At the LAK level, GaSn3C3N (Pm) shows a calculated direct gap Eg,dir of 1.195 eV.
Measurements on SiC (4H) find a hole mobility of 120 cm²/(V s) (300 K, bulk). According to PBEsol on HSE06 bands+SOC, 2H-SiC (P63mc) has a hole mobility along the stress direction at 300 K of 126.3 cm²/(V s) and a mean hole mobility transverse to the applied stress at 300 K of 148.3 cm²/(V s).
According to GGA-PBEsol, Na6OTe2 (Fm-3m) has a calculated direct gap Eg,dir of 0.859 eV.
According to revTPSS, calcium titanium iridium germanide (CaTiIr2Ge) (#119) has an atomic volume of 18.3 A^3/atom.